Calculated properties

Formula; Space group; Functional; Imaginary part of the dielectric constant due to interband transitions at 3 eV; Imaginary part of the dielectric constant due to interband transitions at 5 eV
TiRhZn2; F-43m, no. 216; DFT-r2SCAN; 11; 8.3
Cu5AgZn6; Cmmm, no. 65; DFT-r2SCAN; 10; 5.3
Ni6AlGe; P4/mmm, no. 123; DFT-r2SCAN; 8.6; 7.9
Sr2MgIn8; P4/mmm; DFT-r2SCAN; 5.3; 3.9